DFT-LDA gives wurtzite cadmium(II) selenide in P63mc (under +0.75% shear between [11-20] and [1-100]) an average nearest-neighbor distance ⟨d_NN⟩ of 2.596 Å, a minimum first-shell coordination distance d_min of Cd of 2.596 Å and a maximum distance from Cd to its first-shell neighbors of 2.601 Å. PET-OMat-S (machine-learned potential) predicts that Li2TlPb in Fm-3m has a mean atomic volume of 21.9 Å^3/atom. DFT (PBE) predicts that tungsten mononitride in I4/mmm (+1.2% equibiaxial strain in (001)) has a DOS near E_F (about ±0.2 eV) of 0.465 states/eV per atom, a strain energy of 7.524 meV/atom and a mean in-plane stress σ_∥ (positive = tensile) of 7.963 GPa. PBE+D3(BJ) predicts that VSn2S2Se4 in Cm has a unit-cell parameter a of 19.58 Å, a lattice constant b of 3.641 Å, a unit cell dimension c of 5.671 Å, a crystallographic density D_x of 5.490 g cm⁻³, an average nearest-neighbor distance ⟨d_NN⟩ of 2.549 Å and a ∠(a, c) of the conventional cell of 90.46 degrees. LAK gives LiAgCSe3 in Cc a calculated direct band gap of 1.541 eV. HSE06@PBE predicts that Sn3Ge3N8 in R3 (-1.6% equibiaxial strain in (0001)) has a calculated direct band gap of 2.048 eV. PET-OMat-S (machine-learned potential) gives 2H-carborundum in P63mc (-1.5% [11-20] uniaxial strain) a strain energy of 3.585 meV/atom and a σ_uniaxial (tensile > 0) of -7.286 GPa. DFT-LDA gives CsTiBr3 in P63/mmc (+3% equibiaxial strain in (0001)) (remark: doubtful: the k-mesh, or the interpolation on it, may be too coarse) a largest atomic spin magnetic moment of 0.817 Bohr magnetons. PET-OMat-S (machine-learned potential) gives GeSi3 in P3m1 (+2% biaxial strain in the (10-10) plane) a strain energy of 9.073 meV/atom and a mean in-plane stress σ_∥ (positive = tensile) of 3.399 GPa. PET-MAD-S 1.6+D3(BJ) (machine-learned potential) predicts that In2GaN3 in Cm (+1.2% uniaxial strain along [001]) has a strain energy of 1.068 meV/atom and a σ_uniaxial (tensile > 0) of 2.062 GPa. HSE06@PBE gives Ga4SeS3 in P3m1 (+1.6% equibiaxial strain in (0001)) a calculated band gap E_g of 1.75 eV. DFT (PBE) gives BaSrV2S6 in P-6m2 a mean atomic volume of 21.8 Å^3/atom. GFN1-xTB (tight binding) gives SnSi5 in P3m1 a lowest optical-branch frequency at the BZ center (negative for an imaginary mode) of 51.87 cm-1. DFT (PBEsol) gives Ge4Te3Se in Pm-3m a formation energy per atom of -0.10 eV/atom. DFT (PBEsol) gives LiAlPI in P63mc (-2% equibiaxial strain in (0001)) a mean atomic volume of 24.9 Å^3/atom. revPBE gives Ca2HfSnO6 in Fm-3m a mean atomic volume of 14.0 Å^3/atom.